scalar-relativistic MP2 predicts that a pair of neutral Mn and Kr atoms in vacuum (lowest electronic state found, relative to the separated-atom limit) (remark: not checked against measurements) has an E_int at R = 0.8 Å of 305.0 eV, an E_int at R = 0.9 Å of 186.2 eV, an E_int at R = 1 Å of 118.3 eV, an E_int at R = 1.1 Å of 77.03 eV, an E_int at R = 1.2 Å of 50.70 eV and an E_int at R = 1.3 Å of 33.98 eV.
dielectric-dependent range-separated hybrid r²SCAN predicts that vanadium on Mo's site beside a vacancy of Te in free-standing monolayer 2H-MoTe2 (remark: such values missed their lab check) has a transition level ε(-/2-) measured from the VBM of 1.66 eV, a transition level ε(-/2-) measured down from the CBM of 0.25 eV and a CTL (-1/-2) w.r.t. vacuum of -3.74 eV.
transition-state theory on optB88-vdW//r²SCAN+rVV10 predicts that HfCl4 adsorbed on a full inhibitor layer of butyltrihydroxysilane (bound by Si(nBu)(OH)3 + NH2* → SiC4H11O3* + NH3; 3.4 per nm²) on a-Si₃N₄ slab terminated by NH₂ (4.3 nm⁻²) and NH (4.3 nm⁻²) (1.16 nm² surface unit cell) (remark: not checked against measurements; it binds more strongly between the inhibitors; one patch of a glass that a learned potential made; rates may be too high at low temperature; the slab has a lower form; with estimated vibrations) has an activation energy for molecular desorption from the Arrhenius equation at 250 °C of 1.03 eV, a log10(k_des/s⁻¹) for molecular desorption at 150 °C of 6.5, a log10(k_des/s⁻¹) for molecular desorption at 250 °C of 8.9 and a log10(k_des/s⁻¹) for molecular desorption at 350 °C of 10.5.
hybrid DFT (HSE06) gives the N-vacancy pair (N_{O}–Va_{O}) in monoclinic hafnium oxide (charge 0, spin 1/2, on the O site with 4 Hf at a mean 2.20 Å and the O site with 3 Hf at a mean 2.08 Å, about C1 symmetry, nucleus: O with 3 Hf at 2.05 to 2.12 Å, 3.62 Å from the atom with the most spin) a l = 1 component of the spin population in the atom's PAW sphere of 0.013 electrons.
scalar-relativistic r²SCAN predicts that an isolated pair of neutral Ti and Zr atoms (lowest electronic state found) has a highest occupied molecular orbital energy at a separation of 0.6 Å of -4.84 eV, a highest occupied molecular orbital energy at a separation of 0.7 Å of -4.44 eV, a highest occupied molecular orbital energy at a separation of 0.8 Å of -5.74 eV, a highest occupied molecular orbital energy at a separation of 0.9 Å of -5.37 eV, a highest occupied molecular orbital energy at a separation of 1 Å of -4.44 eV and a highest occupied molecular orbital energy at a separation of 1.1 Å of -3.90 eV.
LC-ωPBE-D3(BJ)/SMD//B3LYP-D4 gives the H₃PO₄-assisted Si(NH₂)₂(OH)-NHSiH₃ + H2O reaction (aqueous Si–N cleavage, silicon nitride cluster model) (plus 3 explicit H2O, etchant conc. 1 M, proceeding associatively) (remark: this method missed its lab check; probably overstates the barrier, as another protonated group would leave first; ωB97M-V's Si-N barriers are far below those from measured etch rates) a free energy of activation ΔG_act (25 °C, max. rise from reactants or any prior minimum) of 48.0 kJ mol⁻¹ and a log10 of the per-bond transition state theory rate in s⁻¹ at 25 °C in 1 M etchant of 4.4.
DFT (PBEsol) predicts that Si on Ti's site at the prismatic ⟨a⟩ edge dislocation in hexagonal titanium (P6₃/mmc) (b = 1/3⟨11-20⟩, ξ ∥ [0001], gliding on (1-100), periodic images of the defect 9.2 Å apart along the line) has a shortest interatomic distance to Si at the core of 2.56 Å, a Löwdin Q(Si), core site of -0.68 e, a distance of the lowest-energy site from the dislocation core centre of 1.3 Å and a percentage excess in Voronoi volume at its preferred site in the pristine core of -4.4 %.
r²SCAN+rVV10 with PBEsol's Born charges and ε∞ predicts that anatase TiO2 with 2 In for Ti and 1 O vacancy in 16 formula units (lowest arrangement found, stress-free, space group Pm, the ideal anatase cell's axes a ≤ b, single domain at 0 K and fixed strain) (remark: this method missed its lab check) has a mean static relative permittivity of 44.5, a static dielectric constant ε0 in the a direction of 42.4, a static relative permittivity along the b axis of 67.7 and a c-axis static κ of 23.3.